{"compound": "Ac3AlS6", "space_group": "Cmc2_1, #36", "method": "TASK", "calculated TASK lowest direct band gap minus fundamental band gap [eV]": 0.00}
{"compound": "MgCd2Se3", "space_group": "Cmc21", "method": "TASK", "calculated TASK lowest direct band gap minus fundamental band gap [eV]": 0.00}
{"compound": "NaSr2Si3O8(OH)", "space_group": "P-1, #2", "method": "TASK", "calculated TASK lowest direct band gap minus fundamental band gap [eV]": 0.02}
{"compound": "ordered Sn0.5Ge0.5O2", "space_group": "Cmmm, #65", "method": "TASK", "calculated TASK lowest direct band gap minus fundamental band gap [eV]": 0.00}
{"compound": "KMgAsO4", "space_group": "Pna2_1, #33", "method": "TASK", "calculated TASK lowest direct band gap minus fundamental band gap [eV]": 0.00}
{"compound": "SrMg2N2", "space_group": "P-3m1, #164", "method": "TASK", "calculated TASK lowest direct band gap minus fundamental band gap [eV]": 0.30}
{"compound": "ScAlCO", "space_group": "P6_3mc, #186", "method": "TASK", "calculated TASK lowest direct band gap minus fundamental band gap [eV]": 1.26}
{"compound": "ordered CdGeAs1.5P0.5", "space_group": "C2, #5", "method": "TASK", "calculated TASK lowest direct band gap minus fundamental band gap [eV]": 0.00}